DFT results

Calculations on hexagonal MoN [P63/mmc] with optB88-vdW yield a mean density of states in a window of roughly ±0.4 eV centred on EF of 0.426 states/eV per atom.
With DFT (r2SCAN), we obtain for Hg substituting for Cd (site 2 of 3) in BaCd11 [I41/amd] (1 in 22) (remark: doubtful: the average over energy may be far from the value at the Fermi level itself, and can even change the other way) a mean density of states in a window of roughly ±0.4 eV centred on EF of 0.271 states/eV per atom.
With DFT-PBEsol, we obtain for tetragonal Zr2GaBiTe2 [P-4m2] (remark: doubtful) a mean density of states in a window of roughly ±0.4 eV centred on EF of 0.278 states/eV per atom.
With DFT-PBE, we obtain for a neutral Cu-on-In antisite in In2Cu [Fm-3m] (24-atom cell) a mean density of states in a window of roughly ±0.4 eV centred on EF of 0.348 states/eV per atom.
With DFT (r2SCAN), we obtain for barium substituting for strontium in B2 SrCd (1 in 16) a mean density of states in a window of roughly ±0.4 eV centred on EF of 0.710 states/eV per atom.
With DFT-PBEsol, we obtain for a neutral aluminum interstitial in trigonal Ga3Al3N5P [P3m1] (36-atom cell) a mean density of states in a window of roughly ±0.4 eV centred on EF of 0.107 states/eV per atom.
Calculations on rhombohedral ZrNb3C4 [R-3m] with DFT-PBEsol yield a mean density of states in a window of roughly ±0.4 eV centred on EF of 0.327 states/eV per atom.
With DFT-PBEsol, we obtain for sulfur substituting for selenium in milotaite (PdSbSe) (1 in 8) a mean density of states in a window of roughly ±0.4 eV centred on EF of 0.392 states/eV per atom.
Calculations on oxygen substituting for nitrogen (next to 3 Hf and 3 Ti) in trigonal HfTi2N3 [P-3m1] (1 in 12) with DFT-PBE yield a mean density of states in a window of roughly ±0.4 eV centred on EF of 0.394 states/eV per atom.
Calculations on substitutional lithium in hcp Mg [P63/mmc] (1 in 36) with DFT-PBEsol yield a mean density of states in a window of roughly ±0.4 eV centred on EF of 0.391 states/eV per atom.
Calculations on nitrogen substituting for oxygen (next to 2 Fe) in tetragonal Sr2FeO3Cl [P4/nmm] (16.7% N) with DFT-PBEsol yield a mean density of states in a window of roughly ±0.4 eV centred on EF of 0.330 states/eV per atom, a spin polarisation in the vicinity of the Fermi level of -19.59 %, a total magnetic moment per cell of 8.341 μ_B and a largest on-site spin moment of 3.488 μ_B.
With DFT-PBEsol, we obtain for triclinic PtAuSnGe7 [P1] (remark: doubtful) a mean density of states in a window of roughly ±0.4 eV centred on EF of 0.358 states/eV per atom.
With DFT (r2SCAN), we obtain for gallium substituting for antimony in hexagonal BaPtSb [P-6m2] (1 in 8) a mean density of states in a window of roughly ±0.4 eV centred on EF of 0.524 states/eV per atom.
Calculations on rhombohedral Sb [R-3m] with PBE+D3(BJ) yield a mean density of states in a window of roughly ±0.4 eV centred on EF of 0.233 states/eV per atom.
Calculations on Si6C5Ge [Cm] with vdW-DF-cx yield a mean density of states in a window of roughly ±0.4 eV centred on EF of 0.085 states/eV per atom.
Calculations on Hf3Nb5N8 [Amm2] with DFT-PBEsol yield a mean density of states in a window of roughly ±0.4 eV centred on EF of 0.312 states/eV per atom.
Calculations on silicon substituting for aluminum (10-fold site) in hexagonal CaCoAuAl9 [P-6m2] (1 in 18) with DFT-PBEsol yield a mean density of states in a window of roughly ±0.4 eV centred on EF of 0.393 states/eV per atom.
Calculations on NbMoSe4 [P-6m2] with DFT (LDA) yield a mean density of states in a window of roughly ±0.4 eV centred on EF of 0.417 states/eV per atom.
Calculations on tetragonal Pt5Rh3 [I4/mmm] (under -0.5% of biaxial strain in the (001) plane) with DFT (LDA) yield a mean density of states in a window of roughly ±0.4 eV centred on EF of 1.564 states/eV per atom.
Calculations on TiVW2O10 [Pmm2] with DFT-PBE (remark: doubtful) yield a mean density of states in a window of roughly ±0.4 eV centred on EF of 0.214 states/eV per atom and a spin polarisation in the vicinity of the Fermi level of 52.75 %.
Calculations on neutral hydrogen in an interstitial position in trigonal Cu2Al3 [P-3m1] (30-atom cell) with DFT (r2SCAN) yield a mean density of states in a window of roughly ±0.4 eV centred on EF of 0.239 states/eV per atom.
With r2SCAN+D3(BJ), we obtain for ZrSSe [P63mc] a mean density of states in a window of roughly ±0.4 eV centred on EF of 0.129 states/eV per atom.
With PBE+SOC, we obtain for tin substituting for silicon in orthorhombic HfTiGe2Si2 [F222] (25% Sn) a mean density of states in a window of roughly ±0.4 eV centred on EF of 0.360 states/eV per atom.
Calculations on gallium substituting for silicon (12-fold site) in trigonal TaTi5C4Si2 [P3m1] (25% Ga) with RPBE yield a mean density of states in a window of roughly ±0.4 eV centred on EF of 0.313 states/eV per atom.
With DFT-PBEsol, we obtain for a neutral aluminum monovacancy (10-fold site) in monoclinic La3Al11 [C2/m] (28-atom cell) a mean density of states in a window of roughly ±0.4 eV centred on EF of 0.368 states/eV per atom.
With DFT-PBE, we obtain for carbon substituting for nitrogen in tetragonal TaMoN [P4/nmm] (1 in 8) a mean density of states in a window of roughly ±0.4 eV centred on EF of 0.287 states/eV per atom.
With r2SCAN+rVV10, we obtain for tungsten substituting for niobium (site 5 of 8) in monoclinic Nb2CN [Pm] (1 in 16) (remark: doubtful: the cells may differ in a second way, such as a distortion that only some of them made, so their differences needn't come from the stated change) a mean density of states in a window of roughly ±0.4 eV centred on EF of 0.339 states/eV per atom.
Calculations on orthorhombic Sc2Hf5ZrN2 [Amm2] with DFT-PBE (remark: doubtful: the average over energy may be far from the value at the Fermi level itself, and can even change the other way) yield a mean density of states in a window of roughly ±0.4 eV centred on EF of 0.680 states/eV per atom.
With DFT (LDA), we obtain for a neutral germanium monovacancy (site 1 of 5) in rhombohedral Sn2Ge5Si [R3m] (32-atom cell) a mean density of states in a window of roughly ±0.4 eV centred on EF of 0.220 states/eV per atom.
Calculations on Ni2AgSn [Fm-3m] with DFT (LDA) yield a mean density of states in a window of roughly ±0.4 eV centred on EF of 0.598 states/eV per atom.
Calculations on a neutral lanthanum monovacancy in cubic LaB6 [Pm-3m] (28-atom cell) with SCAN (remark: doubtful) yield a mean density of states in a window of roughly ±0.4 eV centred on EF of 0.054 states/eV per atom.
Calculations on cubic La4Ag8MgIn3 [Pm-3m] with DFT-PBE yield a mean density of states in a window of roughly ±0.4 eV centred on EF of 0.554 states/eV per atom and a frequency of the highest optical mode at Γ in the computed cell of 175.6 cm^-1.